{"compound": "BaCuAuP₄", "space_group": "Fdd2", "method": "DFT-r2SCAN", "mean Cu–neighbor distance (2 nearest neighbors) [angstrom]": 2.231}
{"compound": "CuAg₂Ni₃O₆", "space_group": "C2/m", "method": "DFT-r2SCAN", "mean Cu–neighbor distance (2 nearest neighbors) [angstrom]": 1.855, "mean Ag–neighbor distance (2 nearest neighbors) [angstrom]": 2.054}
{"compound": "Sr₄Li₄CuAg₃O₈", "space_group": "Pm", "method": "DFT-HSE06", "mean Cu–neighbor distance (2 nearest neighbors) [angstrom]": 1.824, "mean Ag–neighbor distance (2 nearest neighbors) [angstrom]": 2.086}